| compound | symmetry | theory | mean interatomic distance between tantalum and its 7 nearest neighbouring atoms [Å] |
|---|---|---|---|
| β-TaNO | P21/c, No. 14 | DFT-r2SCAN | 2.092 |